DFT results

crystal & symmetry & theory & wavelength of the dip in R(λ) [nm] & reflectivity at the dip wavelength [%] \\
\hline
LaCo$_2$Ga$_9$ & No. 191 & r2SCAN & 440 & 54 \\
GdPdCd & P-62m & r2SCAN & 420 & 41 \\
LaHf2N3 & P-3m1 & r2SCAN & 450 & 8 \\
Y$_8$PdTe$_4$Se$_3$ & No. 166 & r2SCAN+rVV10 & 390 & 20 \\
TlTe2O6 & Fd-3m & r2SCAN & 560 & 1 \\
NdAu2Al2 & #129 & r2SCAN & 400 & 40 \\
Ta$_2$WCr & No. 123 & r2SCAN & 580 & 50 \\
Y$_3$ScSn$_2$C & No. 71 & r2SCAN & 410 & 35 \\